aqueous [Cu(C2H3O2)3(H2O)2]⁻, square pyramidal, doublet, ligand bound by 3 carboxyl O; ligand, in any protonation state: acetate
functional: ωB97M-V/SMD//B3LYP-D4 with no outer waters
HOMO energy: -9.845 eV
LUMO energy (may be a diffuse state): -0.226 eV
continuum solvation energy: -237.0 kJ/mol
dipole moment (about the center of mass): 4.05 D